| Crystal | Space group | Functional | Result |
|---|---|---|---|
| Y2Pt6B | R-3m | DFT (r2SCAN) | Y 4d projected DOS at the Fermi level (states/eV per Y atom) 0.12; Pt 5d projected DOS at the Fermi level (states/eV per Pt atom) 0.15; B 2p projected DOS at the Fermi level (states/eV per B atom) 0.21 |
| HfTiAg4 | P4/mmm | DFT (r2SCAN) | Hf 5d projected DOS at the Fermi level (states/eV per Hf atom) 0.66; Ti 3d projected DOS at the Fermi level (states/eV per Ti atom) 0.91; Ag 4d projected DOS at the Fermi level (states/eV per Ag atom) 0.032 |
| tetragonal SrNiSn | No. 129 | DFT (r2SCAN) | Sr 4d projected DOS at the Fermi level (states/eV per Sr atom) 0.69; Ni 3d projected DOS at the Fermi level (states/eV per Ni atom) 0.94; Sn 5s projected DOS at the Fermi level (states/eV per Sn atom) 0.028; Sn 5p projected DOS at the Fermi level (states/eV per Sn atom) 0.67 |
| tetragonal TaRu₂Rh | No. 123 | DFT (r2SCAN) | Ta 5d projected DOS at the Fermi level (states/eV per Ta atom) 0.42; Ru 4d projected DOS at the Fermi level (states/eV per Ru atom) 1.13; Rh 4d projected DOS at the Fermi level (states/eV per Rh atom) 0.58 |
| ZrTeS | P3m1 | r2SCAN+rVV10 | Zr 4d projected DOS at the Fermi level (states/eV per Zr atom) 0.090; Te 5s projected DOS at the Fermi level (states/eV per Te atom) 0.001; Te 5p projected DOS at the Fermi level (states/eV per Te atom) 0.012; S 3p projected DOS at the Fermi level (states/eV per S atom) 0.023 |
| tetragonal CaLaMg₂Au₄ | No. 123 | DFT (r2SCAN) | Ca 3d projected DOS at the Fermi level (states/eV per Ca atom) 0.61; La 5d projected DOS at the Fermi level (states/eV per La atom) 1.30; La 4f projected DOS at the Fermi level (states/eV per La atom) 0.12; Au 5d projected DOS at the Fermi level (states/eV per Au atom) 0.061 |
| orthorhombic NiIrB | No. 43 | DFT (r2SCAN) | Ni 3d projected DOS at the Fermi level (states/eV per Ni atom) 1.01; Ir 5d projected DOS at the Fermi level (states/eV per Ir atom) 0.48; B 2p projected DOS at the Fermi level (states/eV per B atom) 0.088 |
| BaAl3Si | I4mm | DFT (r2SCAN) | Ba 5d projected DOS at the Fermi level (states/eV per Ba atom) 0.41; Al 3p projected DOS at the Fermi level (states/eV per Al atom) 0.19; Si 3p projected DOS at the Fermi level (states/eV per Si atom) 0.20 |
| tetragonal La₃Fe₂Si₂N₃ | No. 139 | DFT (r2SCAN) | La 5d projected DOS at the Fermi level (states/eV per La atom) 0.24; La 4f projected DOS at the Fermi level (states/eV per La atom) 0.037; Fe 3d projected DOS at the Fermi level (states/eV per Fe atom) 0.46; Si 3p projected DOS at the Fermi level (states/eV per Si atom) 0.20; N 2p projected DOS at the Fermi level (states/eV per N atom) 0.052 |
| monoclinic TaNi₂TeSe₂ | No. 11 | r2SCAN+rVV10 | Ni 3d projected DOS at the Fermi level (states/eV per Ni atom) 0.66; Ta 5d projected DOS at the Fermi level (states/eV per Ta atom) 0.32; Te 5s projected DOS at the Fermi level (states/eV per Te atom) 0.007; Te 5p projected DOS at the Fermi level (states/eV per Te atom) 0.29; Se 4p projected DOS at the Fermi level (states/eV per Se atom) 0.28 |
| AgAu2 | Immm | DFT (r2SCAN) | Ag 4d projected DOS at the Fermi level (states/eV per Ag atom) 0.048; Au 5d projected DOS at the Fermi level (states/eV per Au atom) 0.072 |
| orthorhombic Y₃Au₂Ga₇ | No. 65 | DFT (r2SCAN) | Y 4d projected DOS at the Fermi level (states/eV per Y atom) 0.68; Au 5d projected DOS at the Fermi level (states/eV per Au atom) 0.11; Ga 4s projected DOS at the Fermi level (states/eV per Ga atom) 0.057; Ga 4p projected DOS at the Fermi level (states/eV per Ga atom) 0.26 |
| tetragonal BaCaSn₃ | No. 131 | DFT (r2SCAN) | Ba 5d projected DOS at the Fermi level (states/eV per Ba atom) 0.24; Ca 3d projected DOS at the Fermi level (states/eV per Ca atom) 0.25; Sn 5s projected DOS at the Fermi level (states/eV per Sn atom) 0.046; Sn 5p projected DOS at the Fermi level (states/eV per Sn atom) 0.33 |
| orthorhombic La₃RuGa | No. 62 | DFT (r2SCAN) | La 5d projected DOS at the Fermi level (states/eV per La atom) 0.60; La 4f projected DOS at the Fermi level (states/eV per La atom) 0.067; Ru 4d projected DOS at the Fermi level (states/eV per Ru atom) 0.31; Ga 4s projected DOS at the Fermi level (states/eV per Ga atom) 0.019; Ga 4p projected DOS at the Fermi level (states/eV per Ga atom) 0.32 |
| hexagonal Zr₃NiAl₃Si₂ | No. 189 | DFT (r2SCAN) | Zr 4d projected DOS at the Fermi level (states/eV per Zr atom) 1.05; Ni 3d projected DOS at the Fermi level (states/eV per Ni atom) 0.69; Al 3p projected DOS at the Fermi level (states/eV per Al atom) 0.17; Si 3p projected DOS at the Fermi level (states/eV per Si atom) 0.10 |
| tetragonal Ta₃Si | No. 82 | DFT (r2SCAN) | Ta 5d projected DOS at the Fermi level (states/eV per Ta atom) 0.61; Si 3p projected DOS at the Fermi level (states/eV per Si atom) 0.084 |
| rhombohedral Sc₃Hf₄TiN₈ | No. 166 | DFT (r2SCAN) | Sc 3d projected DOS at the Fermi level (states/eV per Sc atom) 0.29; Hf 5d projected DOS at the Fermi level (states/eV per Hf atom) 0.32; Ti 3d projected DOS at the Fermi level (states/eV per Ti atom) 1.28; N 2p projected DOS at the Fermi level (states/eV per N atom) 0.080 |
| monoclinic Ca₃Y₄Te₈ | No. 12 | r2SCAN+rVV10 | Ca 3d projected DOS at the Fermi level (states/eV per Ca atom) 0.19; Y 4d projected DOS at the Fermi level (states/eV per Y atom) 0.74; Te 5s projected DOS at the Fermi level (states/eV per Te atom) 0.002; Te 5p projected DOS at the Fermi level (states/eV per Te atom) 0.046 |
| cubic La₃MgC | No. 221 | DFT (r2SCAN) | La 5d projected DOS at the Fermi level (states/eV per La atom) 1.54; La 4f projected DOS at the Fermi level (states/eV per La atom) 0.13; C 2p projected DOS at the Fermi level (states/eV per C atom) 0.59 |
| monoclinic Ir₂Ga₉ | No. 7 | DFT (r2SCAN) | Ir 5d projected DOS at the Fermi level (states/eV per Ir atom) 0.19; Ga 4s projected DOS at the Fermi level (states/eV per Ga atom) 0.044; Ga 4p projected DOS at the Fermi level (states/eV per Ga atom) 0.17 |
| ZrTa2W | P4/mmm | DFT (r2SCAN) | Zr 4d projected DOS at the Fermi level (states/eV per Zr atom) 1.12; Ta 5d projected DOS at the Fermi level (states/eV per Ta atom) 1.21; W 5d projected DOS at the Fermi level (states/eV per W atom) 0.98 |
| orthorhombic Ni₂PdGe₂ | No. 71 | DFT (r2SCAN) | Ni 3d projected DOS at the Fermi level (states/eV per Ni atom) 0.46; Pd 4d projected DOS at the Fermi level (states/eV per Pd atom) 0.23; Ge 4s projected DOS at the Fermi level (states/eV per Ge atom) 0.060; Ge 4p projected DOS at the Fermi level (states/eV per Ge atom) 0.31 |
| LaRu2Si2 | I4/mmm | DFT (r2SCAN) | La 5d projected DOS at the Fermi level (states/eV per La atom) 0.47; La 4f projected DOS at the Fermi level (states/eV per La atom) 0.059; Ru 4d projected DOS at the Fermi level (states/eV per Ru atom) 0.38; Si 3p projected DOS at the Fermi level (states/eV per Si atom) 0.18 |
| rhombohedral Hf₂V₃Ir | No. 166 | DFT (r2SCAN) | Hf 5d projected DOS at the Fermi level (states/eV per Hf atom) 0.21; V 3d projected DOS at the Fermi level (states/eV per V atom) 0.53; Ir 5d projected DOS at the Fermi level (states/eV per Ir atom) 0.14 |
| hexagonal CaAu₂Zn₃ | No. 191 | DFT (r2SCAN) | Ca 3d projected DOS at the Fermi level (states/eV per Ca atom) 0.46; Au 5d projected DOS at the Fermi level (states/eV per Au atom) 0.056; Zn 3d projected DOS at the Fermi level (states/eV per Zn atom) 0.007 |
| triclinic Ba₂Co₂As₂N | No. 2 | DFT (r2SCAN) | Ba 5d projected DOS at the Fermi level (states/eV per Ba atom) 0.15; Co 3d projected DOS at the Fermi level (states/eV per Co atom) 0.66; As 4s projected DOS at the Fermi level (states/eV per As atom) 0.010; As 4p projected DOS at the Fermi level (states/eV per As atom) 0.22; N 2p projected DOS at the Fermi level (states/eV per N atom) 0.17 |
| rhombohedral Ca₃Ag₈Al | No. 160 | DFT (r2SCAN) | Ca 3d projected DOS at the Fermi level (states/eV per Ca atom) 0.41; Ag 4d projected DOS at the Fermi level (states/eV per Ag atom) 0.044; Al 3p projected DOS at the Fermi level (states/eV per Al atom) 0.83 |
| orthorhombic SrRhPt | No. 74 | DFT (r2SCAN) | Sr 4d projected DOS at the Fermi level (states/eV per Sr atom) 0.11; Rh 4d projected DOS at the Fermi level (states/eV per Rh atom) 0.90; Pt 5d projected DOS at the Fermi level (states/eV per Pt atom) 0.38 |
| rhombohedral La₃PdPt₂ | No. 167 | DFT (r2SCAN) | La 5d projected DOS at the Fermi level (states/eV per La atom) 0.77; La 4f projected DOS at the Fermi level (states/eV per La atom) 0.071; Pd 4d projected DOS at the Fermi level (states/eV per Pd atom) 0.076; Pt 5d projected DOS at the Fermi level (states/eV per Pt atom) 0.074 |
| Sc7In | Fm-3m | DFT (r2SCAN) | Sc 3d projected DOS at the Fermi level (states/eV per Sc atom) 0.83; In 5s projected DOS at the Fermi level (states/eV per In atom) 0.001; In 5p projected DOS at the Fermi level (states/eV per In atom) 0.12 |
| trigonal Hf₄InAlC₂ | No. 164 | DFT (r2SCAN) | Hf 5d projected DOS at the Fermi level (states/eV per Hf atom) 0.41; In 5s projected DOS at the Fermi level (states/eV per In atom) 0.028; In 5p projected DOS at the Fermi level (states/eV per In atom) 0.11; Al 3p projected DOS at the Fermi level (states/eV per Al atom) 0.13; C 2p projected DOS at the Fermi level (states/eV per C atom) 0.031 |
| Hf2Co2Sn | Cmmm | DFT (r2SCAN) | Hf 5d projected DOS at the Fermi level (states/eV per Hf atom) 0.55; Co 3d projected DOS at the Fermi level (states/eV per Co atom) 0.51; Sn 5s projected DOS at the Fermi level (states/eV per Sn atom) 0.053; Sn 5p projected DOS at the Fermi level (states/eV per Sn atom) 0.33 |